First-principles data

formula	case	theory	remark	energy of the heaped or upright form less the flat-lying form [eV]
graphene-supported Mg_4 cluster	unreacted with the surface	r²SCAN+rVV10	this method missed its lab check; a larger cell may hold a lower, longer shape	-0.34